Simulation summary

When HCN adsorbate on the (101) surface of α-cristobalite SiO<sub>2</sub> with a single silanol coverage of 4.9 per nm² (undissociated, 0.61 molecules/nm²) is calculated with r2SCAN+rVV10, the net Bader charge on the adsorbate is 0.01 e and the vacuum level shift on adsorption is -0.08 eV.
When HF/bixbyite-In<sub>2</sub>O<sub>3</sub>(111) (clean surface) (undissociated, 0.56 molecules/nm²) is calculated with r2SCAN+rVV10 (remark: at best metastable, as a reacted form is lower in r2SCAN+rVV10), the net Bader charge on the adsorbate is -0.01 e and the vacuum level shift on adsorption is -0.39 eV.